DFT results

## anatase titanium dioxide in I4_1/amd, no. 141, substitutional Y impurity at the Ti site (Y_{Ti}), +1 charge state, S = 1, approximate D2d symmetry
PBEsol on HSE06 geometries results
remark: a lower, rearranged state exists
total spin population on the O atoms: 2.10 electrons
total spin population on the Ti atoms: -0.09 electrons
total spin population on the Y atoms: 0.00 electrons

## pair of neutral He and Ag atoms in vacuum, lowest electronic state found, relative to the separated-atom limit
scalar-relativistic PBE0 results
remark: not checked against measurements
interaction energy at a separation of 2.2 Å: 0.286 eV
interaction energy at a separation of 2.4 Å: 0.172 eV
interaction energy at a separation of 2.6 Å: 0.102 eV
interaction energy at a separation of 2.8 Å: 0.059 eV

## amorphous In-Ga-Zn oxide (In:Ga:Zn = 4:2:3), In atom (bonded to 5 O; 2.33 Å from the defect) at interstitial H (charge -1; as a hydroxyl; nearest metals In at 2.3 Å, In at 2.5 Å, Zn at 2.5 Å, In at 2.6 Å and In at 2.8 Å)
HSE06 on r2SCAN geometries results
remark: such values missed their lab check, which had only other elements; a learned potential made the glass; metals trap two of the electrons, and in HSE06 such forms are almost never as stable as charge +1; the sign means little, as η is near 1
C_Q (e²qQ/h) of ¹¹⁵In: 252 MHz

## formation of cyclo[CH2CH2CH2CH2CH2CH2CHCH]* and H* from cyclo[CH2CH2CH2CH2CH2CH2CH2CH]* on the Si termination of IrSi(011) (lattice constants b < a < c)
r2SCAN+rVV10//rev-vdW-DF2 results
remark: the same calculation in rev-vdW-DF2 missed its lab check
intrinsic activation energy of the surface step, from the adsorbed reactant: 1.00 eV

## reconstructed hydroxylated (0001) surface of hexagonal La2O3 with 5.0 of its OH groups per nm² replaced by chlorine, removal of one surface atom as LaCl3(g), 1.20 nm² surface cell
rev-vdW-DF2//r2SCAN+rVV10 results
remark: not checked against measurements; a rebuilt layer, which a real surface needn't reach; an upper bound
energy of removal at the most favourable site found, using surface ligands where any are needed: 6.55 eV

## gas-phase reaction Y(SiH3)Cl2 → YCl2 + SiH3
CCSD(T)//PBE0-D3(BJ) results
remark: not checked against measurements
enthalpy of bond dissociation at 298 K: 240.1 kJ mol⁻¹

## gaseous Si(NEt2)(OMe)2⁻, singlet, anion of: (diethylamido)dimethoxosilicon
ωB97X-D3(BJ) results
zero-point vibrational energy: 6.071 eV

## adsorbed C2H4 species on the N-terminated (10-11) facet of ε-phase TaN
optB88-vdW//rev-vdW-DF2 results
remark: the same calculation in rev-vdW-DF2 missed its lab check
ΔE_ads (negative for stable adsorption): -2.05 eV
ΔE_form (ref. CH4(g) and H2(g)): 0.26 eV

## amorphous Si3N4 with 4.3 NH2 and 4.3 NH per nm², carrying the product of N-H* + Ru(C6H6)(chd) → N-Ru(C6H6)(chd·H)*, reaction Ru(C6H6)(chd·H)* + H2 → RuH(C6H6)* + chd·H2, 1.16 nm² cell
optB88-vdW//r2SCAN+rVV10 results
remark: not checked against measurements; its edge-sharing tetrahedra may be unusually reactive; one patch of a glass that a learned potential made; other bonds change too; the precursor's own reaction is doubtful; the slab has a lower form
reaction energy to the adsorbed products, relative to the separated reactants: -0.37 eV
ΔE_rxn (separated reactants → separated products): 1.83 eV
desorption energy of the gaseous by-product: 2.20 eV

## amorphous InGaZnO4 of low density (5.53 g/cm³), O atom (bonded to 1 In, 1 Ga and 1 Zn; 3.74 Å from the defect) at an O vacancy (charge +2; the missing O was bonded to 2 In, 1 Ga and 1 Zn; nearest metals Zn at 2.2 Å, In at 2.5 Å, In at 2.6 Å, Ga at 3.0 Å and Ga at 3.3 Å)
DFT (r2SCAN) results
remark: such values missed their lab check; a learned potential made the glass; includes a lasting rearrangement of the glass
¹⁷O QCC (C_Q): 5.67 MHz
quadrupolar asymmetry parameter η_Q: 0.57

## zinc oxide, interstitial Cu (Cu_{i})
r2SCAN with HSE06 band edges results
remark: a lower state may be missing; less sure for a partly filled d or f shell; the host's gap may be too narrow
charge-state transition level (+2/+1) referenced to the VBM: 0.50 eV
charge-state transition level (+2/+1) under the CBM: 2.04 eV

## initially bare Si0.5Ge0.5(100), with buckled dimers (p(2×2)), after adsorbing 6.5 HCl per nm², 1.23 nm² cell
r2SCAN+rVV10 results
remark: a rebuilt layer, which a real surface needn't reach; from a provisional projection; one random arrangement of the alloy
arithmetic mean of the Cl-Si ICOHP over added Cl atoms bonded to 1 Si: -7.23 eV
average Cl–Si ICOBI of added Cl atoms coordinated to 1 Si: 0.89

## a-SiO2 with an OH site density of 4.1 sites/nm², reaction O-H* + SiMe3(NMe2) → O-SiMe3* + HNMe2 (SiMe3(NMe2) = (dimethylamino)trimethylsilane), 1.45 nm² supercell, gas pressure 10 Pa
transition-state theory on r2SCAN+rVV10 results
remark: this method missed its lab check on sticking probabilities; one patch of a glass that a learned potential made; the saddle may be that of another motion; the slab has a lower form
log10 of the net turnover frequency in s⁻¹ at 150 °C, neglecting competing reactions: 1.6
log10 of the net turnover frequency in s⁻¹ at 250 °C, neglecting competing reactions: 0.7
log10 of the net turnover frequency in s⁻¹ at 350 °C, neglecting competing reactions: 0.1
log10 of the net turnover frequency in s⁻¹ at 450 °C, neglecting competing reactions: -0.3

## amorphous HfO2 with 6.7 OH per nm², HfCl4 adsorbed, 1.19 nm² cell
transition-state theory on r2SCAN+rVV10 results
remark: not checked against measurements; one patch of a glass that a learned potential made
Arrhenius parameter E_a of molecular desorption at 250 °C: 2.73 eV
log10 of the prefactor of molecular desorption in s⁻¹ at 250 °C: 17.6
log10 of the rate constant for non-dissociative desorption in s⁻¹ at 150 °C: -15.0
log10 of the rate constant for non-dissociative desorption in s⁻¹ at 250 °C: -8.7
log10 of the rate constant for non-dissociative desorption in s⁻¹ at 350 °C: -4.5
log10 of the rate constant for non-dissociative desorption in s⁻¹ at 450 °C: -1.5

## the reaction H2* → 2 H* on Rh(111) precovered with 7.9 H per nm², 1.01 nm² cell
RPBE//rev-vdW-DF2 results
intrinsic activation energy of the surface step, from the adsorbed reactant: 0.02 eV
reverse activation energy relative to the separately adsorbed products: 0.54 eV
E_a,app (from the gas-phase reactant): -0.10 eV
change in apparent activation energy relative to the clean surface, both measured from the gas phase: 0.10 eV

## [Cu(C2H7O7P2)(H2O)4]⁺(aq), octahedral, doublet, ligand bound by 1 alcohol OH and 1 phosphoryl O, protonated at coordinated alcohol O and phosphoryl O ×3; ligand, in any protonation state: 1-hydroxyethane-1,1-diphosphonate
B3LYP-D4/C-PCM with no outer waters results
d(O–H) of the most positively charged hydrogen: 0.974 angstrom
E_ZPE: 574.9 kJ mol⁻¹
copper coordination number (CN): 6

## gaseous SnCl3(NEtMe)
PBE0-D3(BJ) results
shortest center-to-ligand Sn-Cl distance: 2.302 angstrom
longest Sn–Cl coordination distance at the Sn center: 2.322 angstrom
d(Sn-N), centre to ligand: 2.005 angstrom
q_IAO of the central Sn: 1.33 e
Bader charge of the central Sn atom: 2.08 e

## an antiparallel bilayer of CdBr2 on InSe sliding from AbbA BaC to AbbA CbA stacking, sites lettered from the bottom, anions in capitals, strained to a common lattice
DFT (LDA) results
remark: not checked against measurements
peak interlayer shear stress (out of AbbA CbA stacking): 286 MPa

## gas-phase dissociative ionization e⁻ + Ga(MeCp)Me2 → GaMe2⁺ + MeCp + 2 e⁻
PBE0-D3(BJ)//ωB97X-D3(BJ) results
remark: not checked against measurements
E_th (thermochemical, 0 K): 8.74 eV

## aqueous cleavage of the Si-O bond of Si(OH)3-OCH3 (a cluster model of deposited SiO2) by water, 3 additional explicit water molecules, pure water, associative pathway, not the lowest one found
LC-ωPBE-D3(BJ)/SMD//B3LYP-D4 results
remark: this method missed its lab check
Gibbs energy of activation at 25 °C taken as the largest increase from the reactants or any preceding minimum: 90.1 kJ mol⁻¹

## individual Ru adatom on top of the second pseudomorphic Ru layer on Pt(111)
transition-state theory on PBEsol with r2SCAN+rVV10's prefactor results
remark: not checked against measurements; the added element's arrangement is assumed
jump rate per path along the easiest diffusion direction at 25 °C: 59 s⁻¹
jump rate per path along the easiest diffusion direction at 100 °C: 8500 s⁻¹
jump rate per path along the easiest diffusion direction at 250 °C: 2.4e+06 s⁻¹
jump rate per path along the easiest diffusion direction at 400 °C: 5.6e+07 s⁻¹

## antipolar orthorhombic (Pbca) Hf0.5Zr0.5O2 with Cr on 6.25% of the cation sites and compensating vacancies on 1.56% of the O sites, stress-free, one quasi-random Hf15Zr15Cr2O63 cell
DFT-PBEsol results
remark: not checked against measurements
min(a_pc, b_pc, c_pc): 5.005 angstrom
intermediate pseudocubic lattice parameter: 5.045 angstrom
max(a_pc, b_pc, c_pc): 5.205 angstrom

## fluorinated monoclinic ZrO2(-111), with 18.0 F per nm², ligand transfer F* + Hacac → acac* + HF, which hands acac to a top Zr atom (originally bonded to 5 F and 3 O), 1.33 nm² cell
HSE06-D3(BJ)//r2SCAN+rVV10 results
remark: r2SCAN+rVV10 missed its lab check on barriers; the barrier may be largely the molecule's release from another site; the starting site has a lower form; the surface is metastable, as it has a lower form
E_a from the adsorbed state: 1.07 eV
energy of the transition state relative to the isolated reactants: -0.32 eV

## reaction AlH2(acac)* → AlH2* + acac* on Al-terminated θ-CuAl2(001), acac: acetylacetonate
harmonic transition-state theory on r2SCAN+rVV10//rev-vdW-DF2 results
remark: the same calculation in rev-vdW-DF2 missed its lab check on barriers; the surface itself rearranges; DFT didn't follow the whole path
log₁₀ of the forward rate constant k_f (s⁻¹) at 200 °C: 1.9
log₁₀ of the forward rate constant k_f (s⁻¹) at 300 °C: 3.9
log₁₀ of the forward rate constant k_f (s⁻¹) at 400 °C: 5.3
log10 of the reverse rate coefficient in s⁻¹ per surface site at 300 °C, for unit coverages of the reacting species: 6.1